1. OsAl in Pm3̄m, cubic, platinum-on-aluminum substitution (Pt_Al): r²SCAN partial charge on platinum from Bader analysis -0.50 e, magnetic moment on the Pt atom 0 μ_B, V_rel 3.5 Å³, minimum Pt-Os distance 2.62 Å, minimum Pt-Al distance 3.00 Å
2. trimolybdenum silicide (Mo₃Si) in Pm3̄n, cubic, platinum diffusion by exchange with a vacancy, on Mo's site, paired with a vacancy of Mo: r²SCAN net atomic charge of Pt from Bader analysis, lowest-energy state -1.03 e, μ(Pt) in the lowest-energy state 0 μ_B, relaxation volume in the lowest-energy state -6.5 Å³, d_min(Pt-Si) in the lowest-energy configuration 2.53 Å, d_min(Pt-Mo) in the lowest-energy configuration 2.73 Å
3. pristine monoclinic HfO₂(1̄11), Pt atom (bonded to 8 C) of intact adsorbed Pt(MeCp)Me3, coverage 0.76 per nm²: r²SCAN on r²SCAN+rVV10 geometries ground-state q_Bader(Pt) 0.50 e, Bader charge on core-ionised Pt, counting the hole's positive charge 0.46 e, gain in QTAIM electron population of the adsorbate due to the core hole (exaggerates the charge transfer) 0.12
4. bare Co(0001) surface, Pt atom (bonded to 7 C) of intact adsorbed Pt(MeCp)Me3, coverage 1.19 per nm²: r²SCAN on r²SCAN+rVV10 geometries (remark: at best metastable, as a reacted form is lower; a charge-transfer final state, so the main line may lie higher) Bader charge on core-ionised Pt, counting the hole's positive charge 0.45 e, gain in QTAIM electron population of the adsorbate due to the core hole (exaggerates the charge transfer) 0.83
5. bare Pt(111) surface, surface Pt atom (bonded to 9 Pt, and to W of the adsorbate; 0.1 Å above the adsorbate-free surface's top heavy atom; one of 3 alike) beside the adsorbed product of the step WCl5 → WCl4* + Cl*, coverage 0.94 per nm²: r²SCAN on r²SCAN+rVV10 geometries (remark: the program warned about the relaxation's electronic state; the product may have lower forms) ground-state q_Bader(Pt) -0.13 e, Bader charge on core-ionised Pt, counting the hole's positive charge -0.06 e, peak-to-peak variation of the initial-state platinum 4f7/2 shift among like atoms 0.14 eV
6. IrO2 in P42/mnm, interstitial Pt: r²SCAN partial charge on platinum from Bader analysis 0.69 e, magnetic moment on the Pt atom 0 μ_B, V_rel 13.1 Å³, minimum Pt-O distance 1.95 Å, minimum Pt-Ir distance 2.45 Å
7. platinum interstitial in amorphous HfO₂, charge 0, mean over cells' lowest sites: r²SCAN (remark: a learned potential made the glass) Bader partial charge of platinum -0.07 e, total magnetic moment 0.0 μ_B
8. titanium(III) nitride (TiN) in Fm3̄m, cubic, cleavage through a sheet of Pt on Ti sites in the (100) plane, 2.79 Pt per nm² or 1 per 4 primitive cells of the plane, neutral cell, cut between atomic planes 2.12 Å apart, with Ti and N outermost on both sides, with Pt in the crystal before cleaving: r²SCAN partial charge on platinum from Bader analysis 0.20 e, minimum Pt-N distance 1.941 Å, expansion perpendicular to the sheet 0.19 Å